Computed values

PET-MAD-S 1.6 (machine-learned potential) predicts that the (110) surface of TiVCN in P4/mmm (8.3 Å film) has a surface formation energy of 1.35 J m⁻².
GGA-PBEsol gives Co<sub>2</sub>PAs(010) in Pmn2<sub>1</sub> (10.4 Å thin film) a surface formation energy of 1.91 J m⁻².
GGA-PBE predicts that Ag(001) (4.0 Å thin film) (remark: doubtful: it includes the strain energy of another functional's geometry) has a surface formation energy of 0.81 J m⁻². Experiment gives Ag (Fm-3m) a mean surface energy of 1.12 J/m² (at the melting point).
r²SCAN predicts that the (110) surface plane of gupeiite (Fe<sub>3</sub>Si) (7.9 Å thin film) (remark: doubtful: it includes the strain energy of another functional's geometry) has a surface formation energy of 2.16 J m⁻².
r²SCAN gives L10 NiPt(110) in P4/mmm (9.5 Å thin film) (remark: doubtful: it includes the strain energy of another functional's geometry) a surface formation energy of 2.25 J m⁻².
PET-OMat-S (machine-learned potential) predicts that the (100) surface plane of Ti-Fe-Co compound TiFe<sub>3</sub>Co<sub>2</sub> in Cmmm (4.0 Å thin film) has a surface formation energy of 2.25 J m⁻².
revTPSS predicts that the (11-20) surface of Al4PAs2Sb in R3m (10.2 Å film) (remark: doubtful: it includes the strain energy of another functional's geometry) has a surface formation energy of 0.65 J m⁻².
GGA-PBEsol gives CuPt-type Ga<sub>2</sub>AsSb(11-20) (6.3 Å thin film) a surface formation energy of 0.60 J m⁻².
GGA-PBEsol predicts that the (010) surface plane of MgZnO<sub>2</sub> (magnesium zinc oxide) in C2/m (6.0 Å thin film) has a surface formation energy of 1.86 J m⁻².
GGA-PBE gives MnP-type PtSi(010) (5.5 Å thin film) a surface formation energy of 1.40 J m⁻².
GGA-PBE gives ilmenite KSbO<sub>3</sub>(11-20) (5.5 Å thin film) a surface formation energy of 0.55 J m⁻².
SevenNet-0 (machine-learned potential) gives wurtzite HgTe(11-20) (9.2 Å thin film) a surface formation energy of 0.04 J m⁻².
r²SCAN gives the (111) surface of cubic Ag2O in Pn-3m (10.9 Å film) (remark: doubtful: it includes the strain energy of another functional's geometry) a surface formation energy of 0.64 J m⁻².
GGA-PBE gives the (010) surface plane of Ba-Sr-Mg compound BaSrMg<sub>2</sub> in Cm (6.1 Å thin film) a surface formation energy of 0.46 J m⁻².
r²SCAN predicts that the (010) surface plane of TaNb<sub>2</sub>C<sub>3</sub> (tantalum niobium carbide) in Immm (9.0 Å thin film) (remark: doubtful: it includes the strain energy of another functional's geometry) has a surface formation energy of 1.57 J m⁻².
rSCAN gives the (001) surface of Sb3N5 in Cmcm (15.6 Å film) (remark: doubtful: it includes the strain energy of another functional's geometry) a surface formation energy of 1.78 J m⁻².
PET-OMat-S (machine-learned potential) predicts that the (11-20) surface of w-BN in P63mc (8.9 Å film) has a surface formation energy of 2.27 J m⁻².
GGA-PBEsol gives the (11-20) surface of GaAl2As2P in P3m1 (5.9 Å film) a surface formation energy of 0.87 J m⁻².
GGA-PBEsol predicts that the (311) surface of Mn in Fm-3m (13.6 Å film) (remark: doubtful) has a surface formation energy of 3.66 J m⁻².
GGA-PBEsol gives Pt<sub>2</sub>GeCO<sub>2</sub>(010) in Pc (10.8 Å thin film) a surface formation energy of 0.24 J m⁻².
MACE-MPA-0 (machine-learned potential) gives L12 TaIr<sub>3</sub>(111) (9.1 Å thin film) a surface formation energy of 2.65 J m⁻².
GGA-PBEsol gives the (001) surface plane of MnP (manganese phosphide) in Pnma (11.6 Å thin film) (remark: doubtful) a surface formation energy of 2.63 J m⁻².
MS2 gives Ta<sub>2</sub>CAl(11-20) in R-3m (7.7 Å thin film) (remark: doubtful: it includes the strain energy of another functional's geometry) a surface formation energy of 2.79 J m⁻².
PET-OMat-S (machine-learned potential) predicts that the (010) surface plane of Sc<sub>4</sub>AlInN<sub>6</sub> (scandium aluminum indium nitride) in C2/m (9.4 Å thin film) has a surface formation energy of 2.34 J m⁻².
PET-OMAD-S (machine-learned potential) predicts that the (100) surface of RuPb2 in P42/mnm (10.1 Å film) has a surface formation energy of 0.99 J m⁻².
WC predicts that fcc Ru(111) (15.4 Å thin film) (remark: doubtful: it includes the strain energy of another functional's geometry) has a surface formation energy of 2.67 J m⁻².
LDA predicts that the (11-20) surface plane of MgBeO<sub>2</sub> (magnesium beryllium oxide) in P3m1 (10.5 Å thin film) (remark: doubtful: it includes the strain energy of another functional's geometry) has a surface formation energy of 1.07 J m⁻².
GGA-PBEsol gives the (11-20) surface plane of Ga<sub>4</sub>AlAs<sub>5</sub> (gallium aluminum arsenide) in Cm (8.1 Å thin film) a surface formation energy of 0.70 J m⁻².
GGA-PBE predicts that the (11-20) surface plane of MnSb (manganese antimonide) in P6<sub>3</sub>/mmc (4.0 Å thin film) (remark: doubtful: it includes the strain energy of another functional's geometry) has a surface formation energy of 0.66 J m⁻².
PET-OMAD-S (machine-learned potential) gives rock-salt ScN(001) (15.7 Å thin film) a surface formation energy of 1.36 J m⁻².
LDA predicts that the (100) surface of TiNiGe in Pnma (12.2 Å film) has a surface formation energy of 2.70 J m⁻².
GGA-PBE predicts that α-SnS(010) in Pnma (6.0 Å thin film) has a surface formation energy of 0.38 J m⁻².